| compound | system | theory | remark | Σq_Bader over the gas-derived atoms at the TS [e] | total atomic charge from Bader analysis of the atoms that came from the gas, products adsorbed [e] |
|---|---|---|---|---|---|
| clean anatase-TiO2(101) | reaction SiH3(NiPr2) → SiH3* + NiPr2* (dissociative adsorption), periodic cell with a 1.16 nm² cross section | r²SCAN+rVV10 | charges from the smooth valence density | 0.26 | 0.53 |